First-principles data

Compound  Space group  Functional  Remark  Li₃Cl₂Br–Na₃Cl₂Br mixing energy (Immm endmembers as reference) [meV atom⁻¹]
NaLi₅Cl₄Br₂  C2/m  WC  doubtful: it includes the strain energy of another functional's geometry  10.64
Na₅LiCl₄Br₂  C2  LDA  -  8.863